DFT results

Compound; Space group; Case; Method; Remark; Result
As1 Fe4; #215; -; DFT (r2SCAN); -; "DOS within ~0.2 eV of E_F 0.938 states/eV per atom; spin polarization around the Fermi energy -15.53 %; largest atomic spin magnetic moment 2.826 μB"
Ca1 In2 Si2; #99; -; DFT-PBEsol; doubtful; DOS within ~0.2 eV of E_F 0.148 states/eV per atom
Si2CGe; P3m1; at 12 GPa; DFT-PBE; -; DOS within ~0.2 eV of E_F 0.197 states/eV per atom
Ba1 Sb2; #11; biaxial ε_∥ = +1.5%, (001) plane; DFT-PBEsol; -; "DOS within ~0.2 eV of E_F 0.172 states/eV per atom; strain-induced change in total energy 2.593 meV per atom; ⟨σ_∥⟩ (tension positive) 0.837 GPa"
ordered Ta₀.₅Nb₀.₅Co₂; #216; -; DFT-PBEsol; -; "DOS within ~0.2 eV of E_F 1.528 states/eV per atom; spin polarization around the Fermi energy -13.68 %; largest atomic spin magnetic moment 0.297 μB"
As1 Ru2 Si1; #225; -; rev-vdW-DF2; doubtful; "DOS within ~0.2 eV of E_F 0.574 states/eV per atom; average electron speed at the Fermi level 5.022 10⁵ m/s"
Sn3O; R-3c; -; DFT-PBE; -; DOS within ~0.2 eV of E_F 0.583 states/eV per atom
Si4C3Ge; P-4m2; -; rSCAN; -; DOS within ~0.2 eV of E_F 0.159 states/eV per atom
Si5CGe4; R3m; +3% biaxial strain in the (0001) plane; DFT-PBE; -; "DOS within ~0.2 eV of E_F 0.074 states/eV per atom; strain-induced change in total energy 19.57 meV per atom; ⟨σ_∥⟩ (tension positive) 5.047 GPa"
In1 Sb1; #119; in the GaSb lattice; DFT (LDA); -; "DOS within ~0.2 eV of E_F 0.337 states/eV per atom; average electron speed at the Fermi level 13.20 10⁵ m/s"
ScZr2Al; Fm-3m; -; rSCAN; -; "DOS within ~0.2 eV of E_F 0.803 states/eV per atom; average electron speed at the Fermi level 2.744 10⁵ m/s"
MoSi2-type Hf2Cu; I4/mmm; +0.8% biaxial strain in the (001) plane; DFT (r2SCAN); -; "DOS within ~0.2 eV of E_F 0.487 states/eV per atom; average electron speed at the Fermi level 3.881 10⁵ m/s; strain-induced change in total energy 1.249 meV per atom; ⟨σ_∥⟩ (tension positive) 1.442 GPa"
Hf2 N3 Nb1; #139; -; DFT-PBEsol; doubtful; DOS within ~0.2 eV of E_F 0.364 states/eV per atom
Al2 Nb1; #180; -; RPBE; -; DOS within ~0.2 eV of E_F 0.812 states/eV per atom
Mo2 S1 Te7 W2; -; nanosheet; rev-vdW-DF2; -; DOS within ~0.2 eV of E_F 0.259 states/eV per atom
TiSi; Cmmm; +3% biaxial strain in the (001) plane, other dimensions held; DFT (LDA); -; "DOS within ~0.2 eV of E_F 0.611 states/eV per atom; strain-induced change in total energy 21.93 meV per atom; ⟨σ_∥⟩ (tension positive) 8.127 GPa"
Co3 Si1 Sn3; #8; biaxial ε_∥ = +2%, (001) plane; DFT-PBEsol; -; "DOS within ~0.2 eV of E_F 0.622 states/eV per atom; strain-induced change in total energy 6.262 meV per atom; ⟨σ_∥⟩ (tension positive) 2.951 GPa"
Ag1 Bi1 Li2; #216; uniaxial strain ε = +1% along [001]; r²SCAN+D4; -; DOS within ~0.2 eV of E_F 0.020 states/eV per atom
Cu2 In3 Sn1; #38; at a pressure of 1.5 GPa; DFT (r2SCAN); -; DOS within ~0.2 eV of E_F 0.354 states/eV per atom
Al2 As1 Ga2 N3; #156; [0001]–[11̄00] shear strain: +2.4%; PBE+D3(BJ); doubtful: the average over energy may be far from the value at the Fermi level itself, and can even change the other way; DOS within ~0.2 eV of E_F 0.113 states/eV per atom
Ni2PtCuAl2; P-4m2; -; DFT-PBE; -; DOS within ~0.2 eV of E_F 0.616 states/eV per atom
VNbS4; -; sheet, +1% biaxial strain in its plane; DFT-PBEsol; -; "DOS within ~0.2 eV of E_F 0.830 states/eV per atom; spin polarization around the Fermi energy -14.14 %; largest atomic spin magnetic moment 0.345 μB"
CuZr; Pm-3m; -1.5% biaxial strain in the (111) plane; DFT-PBE; -; "DOS within ~0.2 eV of E_F 1.400 states/eV per atom; average electron speed at the Fermi level 2.882 10⁵ m/s; strain-induced change in total energy 4.788 meV per atom; ⟨σ_∥⟩ (tension positive) -2.754 GPa"
ordered Ta₀.₄Nb₀.₆As; #12; -; WC; -; DOS within ~0.2 eV of E_F 0.598 states/eV per atom